DFT results

At the RPBE-D3//r²SCAN+rVV10 level, SiH2(NHtBu)2 adsorbed on hydroxylated anatase TiO2(001), with 4.7 terminal OH per nm² (undissociated, 0.39 molecules/nm²) (remark: not checked against measurements; the real surface's reconstruction is left out; at best metastable, as a reacted form is lower in r2SCAN+rVV10) shows an adsorption energy (negative if bound) of -1.09 eV.